First-principles data

Crystal  Case  Method  Remark  Result
decomposition of surface-bound CH2 to surface-bound CH and hydrogen adatom on Ir(211)  -  RPBE//rev-vdW-DF2  not checked against measurements  Δ_rE for separately adsorbed species -0.27 eV
BHOC(CH3)(CHC(CH3)(O))(ads) → BOC(CH3)(CHC(CH3)(O))(ads) + H(ads) on Rh(211)  -  r2SCAN+rVV10//rev-vdW-DF2  not checked against measurements; a bond is so stretched that an adsorbate may be little more than its pieces; the slab's lower magnetic state isn't used  Δ_rE for separately adsorbed species -0.96 eV
Br atom transfer from adsorbed SiBr4 to the Si-terminated C54-TiSi2(111) surface, leaving SiBr3*  -  RPBE//rev-vdW-DF2  not checked against measurements  Δ_rE for separately adsorbed species -0.58 eV
dissociation of adsorbed AlH(CH3)2I into AlH(CH3)2* and I* on Al-terminated Al3Ti(110)  -  r2SCAN+rVV10//rev-vdW-DF2  this method puts whole depositions too far uphill; a bond is so stretched that an adsorbate may be little more than its pieces  Δ_rE for separately adsorbed species -0.07 eV
the reaction CH2CHCHCH2* + O* → CH2CHCHCH* + OH* on Ru(10-15)  -  rev-vdW-DF2  not checked against measurements  Δ_rE for separately adsorbed species 0.67 eV
uncovered GaN (10-10) crystal face  etch step (*N)2(*NH)GaCl → the surface without it + GaCl(g) (GaCl leaving; once the site has reacted with 1 HCl), 0.99 nm² cell  rev-vdW-DF2//r2SCAN+rVV10  not checked against measurements; it's only for a move to another site  reaction energy (to the adsorbed products, before desorption) 3.19 eV
otherwise hydrogen-covered silicon (110) surface  reaction SiH2Cl* + H* → SiH2* + HCl(g) (elimination from an adsorbed fragment; the group's Cl leaves with the other site's H) at two bonded surface atoms (Ge-SiH2Cl and Ge-H), 1.25 nm² cell  r2SCAN+rVV10  not checked against measurements  overall reaction energy to separated products, best site found 2.39 eV
amorphous SiO2 with 4.1 OH per nm²  reaction [C6H4N3]* + Hf(NMe2)4 → NMe2* + [C6H4N3]Hf(NMe2)3 (Hf(NMe2)4 = tetrakis(dimethylamido)hafnium) at a full inhibitor layer of benzotriazole (bound by benzotriazole + OH* → C6H4N3* + H2O; 2.1 per nm²), less one molecule per cell,, 1.45 nm² cell  HSE06-D3(BJ)//r2SCAN+rVV10  not checked against measurements; one patch of a glass that a learned potential made; the reference layer relaxed to a lower form; the slab has a lower form  reaction energy with the products still adsorbed, referenced to the separated reactants -1.84 eV; energy of the separated products relative to the separated reactants -0.30 eV
amorphous HfO2 surface with an OH density of 6.7 nm⁻²  reaction MoO2Cl2 → MoO2Cl* + Cl* at a full inhibitor layer of acetylacetone (enol) (bound by Hacac + OH* → C5H7O2* + H2O; 3.3 per nm²), less one molecule per cell,, 1.19 nm² cell  HSE06-D3(BJ)//r2SCAN+rVV10  not checked against measurements; one patch of a glass that a learned potential made  reaction energy with the products still adsorbed, referenced to the separated reactants -1.47 eV
the reaction MoO(NH2)(OH)* + H* → MoO(NH2)* + H2O* on Mo/N-terminated β-Mo2N(001)  -  RPBE//rev-vdW-DF2  this method puts whole depositions too far uphill  Δ_rE for separately adsorbed species 0.54 eV
a-Si3N4 surface bearing 4.3 NH2 groups and 4.3 NH groups per nm²  reaction N-H* + AlHMe2 → N-AlHMe* + CH4 (AlHMe2 = hydridodimethylaluminium), 1.16 nm² cell  r2SCAN+rVV10  not checked against measurements; its edge-sharing tetrahedra may be unusually reactive; one patch of a glass that a learned potential made; the slab has a lower form  reaction energy with the products still adsorbed, referenced to the separated reactants -2.17 eV; energy of the separated products relative to the separated reactants -1.98 eV; desorption energy of the gaseous by-product 0.19 eV
bare (111)B face of InAs reconstructed with 2×2 periodicity  reaction H2S(g) → SH* + H* (dissociative adsorption) at two atoms of one trimer (bare As and bare As), 1.92 nm² cell  r2SCAN+rVV10  not checked against measurements; other bonds change too  product energy referenced to the separated reactants 1.11 eV
the reaction C2H2* + O* → CHC* + OH* on W(110)  -  optB88-vdW//rev-vdW-DF2  not checked against measurements  Δ_rE for separately adsorbed species 1.29 eV
bare Cu(111)  reaction Hf(NMe2)4 → C8H23HfN4* + H* (by C-H scission; Hf(NMe2)4 = tetrakis(dimethylamido)hafnium) at a full inhibitor layer of benzenethiol (bound by PhSH → C6H5S* + ½ H2; 5.4 per nm²), less one molecule per cell,, 1.48 nm² cell  r2SCAN+rVV10  not checked against measurements; a product has no bond to the surface, and might desorb; a surface atom is drawn up, over an unknown barrier; the inhibitors move aside, over an unknown barrier  reaction energy with the products still adsorbed, referenced to the separated reactants 1.76 eV
bond cleavage in CHNH* yielding CH* and NH* on a hexagonal MoSi2(10-11) surface terminated by Si atoms  -  optB88-vdW//rev-vdW-DF2  not checked against measurements  Δ_rE for separately adsorbed species -0.34 eV
clean (100)-oriented TiC surface  reaction BuSH → C4H9S* + H* (by C-H scission; BuSH = butanethiol), 1.21 nm² cell  RPBE//r2SCAN+rVV10  not checked against measurements  reaction energy with the products still adsorbed, referenced to the separated reactants 1.45 eV
vitreous Zn2SiO4  reaction Si-O + HF → Si-F + H-O of one molecule with one Si-O bond, at one 1.65 Å bond picked as typical, with the attacked Si bonded to 4 O, and the leaving O to 1 Si and 2 Zn at angles of 117° and 134° to the bond  PBE0-D3(BJ) on r2SCAN+rVV10 geometries  the same calculation in r2SCAN+rVV10 missed its lab check on reaction energies; a learned potential made the glass; other bonds change too; the search is unsure in glasses with a metal  ΔE_r with respect to the isolated gas molecule and the empty glass host (exothermic if < 0) 0.03 eV
amorphous carbon-doped silicon oxide (SiCOH) with a methyl/Si molar ratio of two thirds (represented by Si27C18O45H54)  reaction Si-CH3 + H2 → Si-H + CH4 of one molecule with one Si-CH3 bond, mean over 3 typical bonds  rev-vdW-DF2 on r2SCAN+rVV10 geometries  the same calculation in r2SCAN+rVV10 missed its lab check on reaction energies; the glass is a bond-switching model  reaction energy (relative to the gas-phase molecule and pristine glass, by-product in the gas phase, negative if exothermic) -0.03 eV
reaction cyclo[CH(SiH)CHCHCHCH]* → (Cp)* + SiH* on Sc/Si-terminated ScSi(010) (axes c < a < b)  -  rev-vdW-DF2  not checked against measurements; the program warned about an electronic state  Δ_rE for separately adsorbed species -1.33 eV
Rh(CH2CHCH2)2(a) → Rh(CH2CHCH2)(a) + CH2CHCH2(a), RhAl(110), Al/Rh termination  -  rev-vdW-DF2  this method puts whole depositions too far uphill  Δ_rE for separately adsorbed species 0.09 eV
Si28B6P4O75 model of BPSG with three B and two P for every 14 Si  reaction P-O + H2O → P-OH + H-O of one molecule with one P-O bond, at one 1.56 Å bond picked as typical, with the attacked P bonded to 4 O, and the leaving O to 1 P and 1 Si at an angle of 151° to the bond  r2SCAN on r2SCAN+rVV10 geometries  the same calculation in r2SCAN+rVV10 missed its lab check on reaction energies; the glass is a bond-switching model  ΔE_r with respect to the isolated gas molecule and the empty glass host (exothermic if < 0) -0.35 eV
the reaction CoCl* + H* → Co* + HCl* on Co/Si-terminated CoSi(100)  -  RPBE//rev-vdW-DF2  this method puts whole depositions too far uphill  Δ_rE for separately adsorbed species 1.62 eV
dimer-reconstructed Si(100)-(2×1) surface with each dimer atom capped by one F  etch step (*Ge)SiF3 + F(g) → *Ge• + SiF4(g) (F• breaking the last Si-Ge back bond, from the Si side; once the site has reacted with 2 F2; Ge in place of two of the site's Si neighbours), 1.18 nm² cell  r2SCAN+rVV10  not checked against measurements; other bonds change too  net reaction energy including product desorption, relative to the separated reactants -4.33 eV; E(adsorbed products) − E(separated reactants) -4.85 eV; product desorption energy 0.52 eV
amorphous SnO2  reaction Sn-O + HF → Sn-F + H-O of one molecule with one Sn-O bond, at one 1.93 Å bond picked for a low transition state, with the attacked Sn bonded to 5 O, and the leaving O to 2 Sn at an angle of 141° to the bond  rev-vdW-DF2 on r2SCAN+rVV10 geometries  the same calculation in r2SCAN+rVV10 missed its lab check on reaction energies; a learned potential made the glass; other bonds change too; the search is unsure in glasses with a metal; the molecule falls apart with no barrier; the attacked bond doesn't fully break  ΔE_r with respect to the isolated gas molecule and the empty glass host (exothermic if < 0) -1.24 eV
surface reaction Al(iPr-amd)(CH3)2(ads) → Al(CH3)2(ads) + iPr-amd(ads) on CoAl(110) (Al/Co termination)  iPr-amd: N,N'-diisopropylacetamidinate  optB88-vdW//rev-vdW-DF2  this method puts whole depositions too far uphill  Δ_rE for separately adsorbed species -0.15 eV
the reaction SiH2* → SiH* + H* on Ni/Si-terminated NiSi(111)  -  r2SCAN+rVV10//rev-vdW-DF2  not checked against measurements  Δ_rE for separately adsorbed species -1.16 eV
Nb(110) with 4.9 Cl per nm² on its terrace  etch step *NbOCl + *Cl → NbOCl2(g) (the Nb is an adatom, and takes Cl from the terrace), 1.23 nm² cell  rev-vdW-DF2//r2SCAN+rVV10  not checked against measurements; the open-shell product is less sure  net reaction energy after product desorption 4.88 eV; product desorption energy 4.45 eV; desorption energy of the gaseous product relative to its most stable adsorbed state found 4.64 eV
elementary step CH2CCCHCHC* → CHCCCHCHC* + H* at the Al/Ir-terminated (110) surface of IrAl  -  optB88-vdW//rev-vdW-DF2  not checked against measurements  Δ_rE for separately adsorbed species 0.30 eV
reaction Ta(cyclo[CCHCHCHCH])(Cp)* → Ta(Cp)* + cyclo[CCHCHCHCH]* on Si-terminated TaSi2(10-12)  -  optB88-vdW//rev-vdW-DF2  this method puts whole depositions too far uphill  Δ_rE for separately adsorbed species -0.44 eV
the reaction Ti(N(CH3)2)2Cl2* + AlCl3* → Ti(N(CH3)2)2Cl* + AlCl4* on Al-terminated γ-TiAl(110)  -  rev-vdW-DF2  this method puts whole depositions too far uphill  Δ_rE for separately adsorbed species 0.51 eV
reaction Al(CH3CH(CH2)CH3)2(dmap)* → Al(CH3CH(CH2)CH3)(dmap)* + CH3CH(CH2)CH3* on Al/Ni-terminated NiAl(110)  dmap: 1-dimethylamino-2-propoxide  rev-vdW-DF2  this method puts whole depositions too far uphill  Δ_rE for separately adsorbed species -0.08 eV
reaction dmap* + HI* → Hdmap* + I* on Ni(111)  Hdmap: 1-dimethylamino-2-propanol, dmap: 1-dimethylamino-2-propoxide  rev-vdW-DF2  not checked against measurements  Δ_rE for separately adsorbed species -1.15 eV